Calculated properties

BPSG oxide with atomic ratios B/Si = 3/14 and P/Si = 2/14 (simulation cell Si28B6P4O75), reaction B-O + H2S → B-SH + H-O of one molecule with one B-O bond, at the top of the reaction barrier for one typical bond of 1.36 Å, first shell of 3 O around the attacked B and 1 B + 1 Si around the departing O, whose bond angle is 137° | r2SCAN+rVV10 (remark: the glass is a bond-switching model; the attacked bond doesn't fully break) | atoms-in-molecules (AIM) charge on the B undergoing attack 2.33 e | net Bader charge on the departing O -1.54 e | Bader charge of the sulfur from the molecule -0.40 e | Bader charge on the transferred H atom 0.52 e